Q: What does PBEsol give for Ba$_{2}$N$_{2}$F (C2/c, #15) (under biaxial strain of +2% in the (001) plane, other dimensions fixed)?
A: The lowest optical phonon at the zone centre (negative if imaginary) is 53.48 cm⁻¹.

Q: What does PBEsol give for AlGa$_{2}$P$_{2}$Sb (Imm2, #44)?
A: The volume is 22.8 Å³ per atom.

Task: estimate the PBEsol result for LaO$_{2}$ (P$\bar{1}$, #2).
Answer: density of states within about 0.2 eV of the Fermi level 0.777 states/eV per atom

Q: What does SCAN give for L12 Au$_{3}$Ni (remark: doubtful)?
A: The density of states within about 0.2 eV of the Fermi level is 0.717 states/eV per atom and the mean Fermi velocity is 4.712 10⁵ m/s.

Q: What does rev-vdW-DF2 give for Hf2TiSe3Te3 (P3m1) (at 0.5 GPa)?
A: The volume is 26.6 Å³ per atom.

Task: estimate the EAM (force field) result for WPtAg (P4/nmm, #129).
Answer: bulk modulus 122 GPa

Q: What does WC give for AlB4N5 (I-4) (+4.5% biaxial strain in the (001) plane)?
A: The calculated band gap is 3.18 eV.

Q: What does HSE06 give for Bi$_{2}$Sn$_{2}$O$_{7}$ (C2/m, #12)?
A: The mean electron effective mass is 0.57 electron masses.

Q: What does r2SCAN+D4 give for Zn$_{2}$SSe (I$\bar{4}$2d, #122) (under biaxial strain of +1% in the (110) plane, other dimensions fixed)?
A: The calculated band gap is 2.20 eV.

Q: What does r2SCAN give for SrScPO (Pmc2$_{1}$, #26)?
A: The hole mass (harmonic mean over directions) is 0.604 m_e.

Q: What does PBEsol+DMFT give for TaNb$_{2}$Si$_{6}$ (C222, #21)?
A: The largest lasting moment of a d shell in the paramagnet is 0.076 μB, the largest instantaneous moment of a d shell is 1.710 μB and the mass enhancement of the quasiparticles is 1.043.

Task: estimate the HSE06 result for Co$_{2}$CuAl (Fm$\bar{3}$m, #225) (cell parameters taken from Rh$_{2}$CuAl).
Answer: density of states within about 0.2 eV of the Fermi level 0.301 states/eV per atom, spin polarisation near the Fermi level -21.55 % and largest spin moment on one atom 1.878 μB